Simulation summary

[r2SCAN] amorphous InGaZnO4 (cooled at 3 K/ps), O atom (bonded to 2 In, 1 Ga and 1 Zn; 2.82 Å from the defect) at an O vacancy (charge 0; the missing O was bonded to 1 In and 2 Ga; nearest metals Ga at 1.5 Å, Ga at 1.7 Å, In at 2.4 Å, In at 3.2 Å and Ga at 3.6 Å) (remark: such values missed their lab check; a learned potential made the glass): ¹⁷O QCC (C_Q) = 1.99 MHz, asymmetry parameter of the nuclear quadrupole interaction = 0.81